Simulation summary

compound  case  method  remark  result
V_O with 2 added H near the a-Al₂O₃/a-In₃GaZn₂O₈ interface  0.4 Å into the amorphous In3GaZn2O8 from interface 1  HSE06  one site in one model; one charge is only metastable; the passivant doesn't stay bonded at the defect; includes a wider rearrangement of the stack; this method missed its lab check  (+4/+3) charge transition level above the VBM of amorphous In₃GaZn₂O₈ 4.10 eV
O-deficient site (V_O) with added H close to the a-HfO₂/a-In₃GaZn₂O₈ interface  0.0 Å into the amorphous HfO2 from interface 2  TASK  one site in one model; the glass itself may hold the carrier; the passivant doesn't stay bonded at the defect; includes a wider rearrangement of the stack; the same calculation in HSE06 missed its lab check  (+3/+1) charge transition level above the VBM of amorphous In₃GaZn₂O₈ 2.00 eV